[r2SCAN-D4//ωB97X-D3(BJ)] gas-phase dissociative electron attachment e⁻ + Co(C2Me2)(CO)2(NO) → Co(C2Me2)(CO)2 + NO⁻, C2Me2: 2-butyne (remark: not checked against measurements): thermochemical threshold at 0 K = 1.39 eV
[PBE0-D3(BJ)//ωB97X-D3(BJ)] gas-phase dissociative electron attachment e⁻ + La(OH)(OiPr)2 → La(OH)(OiPr) + OiPr⁻ (remark: not checked against measurements): thermochemical threshold at 0 K = 2.88 eV
[r2SCAN-D4//ωB97X-D3(BJ)] the gas-phase dissociative ionization e⁻ + SbH(iPr)2 → Sb(iPr)2⁺ + H + 2 e⁻ (remark: not checked against measurements): thermochemical threshold at 0 K = 9.85 eV
[CCSD(T)//ωB97X-D3(BJ)] gas-phase dissociative ionization e⁻ + CuCl(C2Me2) → Cu(C2Me2) + Cl⁺ + 2 e⁻, C2Me2: 2-butyne (remark: not checked against measurements): thermochemical threshold at 0 K = 18.07 eV